{"compound": "Ca2Au4GaGe3", "space_group": "No. 115", "system": "same cell size and shape as Ba2Au4GaGe3", "method": "PBEsol+SOC", "calculated energy band gap [eV]": 0.00}
{"compound": "Kr (krypton)", "space_group": "No. 194", "system": "8 GPa", "method": "LDA (VWN)", "average electron effective mass [m0]": 0.33, "measured": "Kr (solid, Fm-3m) at ambient pressure: electron mass = 0.5 m_e (from Wannier series of methyl iodide impurity, impurity absorption spectra)"}